Within rev-vdW-DF2, the (0001) face of IrCo2Al4 in R-3m, rhombohedral (12.9 Å film) is found to have a DOS near EF (about ±0.2 eV) of 0.595 states/eV per atom.